First-principles data

At the HSE06 on r²SCAN geometries level, the nearest metal to an H on metal at an O vacancy holding one H (charge -1; with two electrons trapped on metals) in non-crystalline InGaZnO$_{4}$ formed by cooling at 3 kelvin per picosecond (remark: such values missed their lab check, which had only other elements; a learned potential made the glass; most sites may ionize in a larger cell; most sites are probably less stable than at charge +1) shows an average absolute ¹¹⁵In quadrupole coupling constant C_Q over 5 sites occupied by In of 278 MHz, a ¹¹⁵In nuclear quadrupole coupling constant C_Q (absolute value, minimum over 5 indium sites) of 174 MHz, an unsigned quadrupolar coupling C_Q of the ¹¹⁵In nucleus, greatest value among 5 sites where the species is In of 340 MHz and a 1σ spread in the magnitude of C_Q(¹¹⁵In) across 5 In sites of 68 MHz.